MACE-MPA-0 (machine-learned potential) gives CSi9 (space group R3m, #160) a volume per atom of 18.5 A^3/atom.

r²SCAN predicts that hexagonal diamond Sn (space group P6_3/mmc, #194) (remark: doubtful) has a density of states within about 0.2 eV of the Fermi energy of 0.022 states/eV per atom.